DFT results

r²SCAN+U, Reuss's bound at 300 K run on monoclinic Li7V2O6F3 (C2/m) finished: Reuss bulk modulus at 300 K by r2SCAN+U = 88.3 GPa